{"compound": "NiCu₂Au₅", "space_group": "Pbam", "method": "r2SCAN", "rigidity modulus [GPa]": 38, "Young's modulus [GPa]": 105}
{"compound": "K₄PbI₆", "space_group": "R3̄c", "method": "DD-r2SCANH with spin-orbit coupling", "DD-r2SCANH minimum direct gap minus fundamental gap [eV]": 0.04}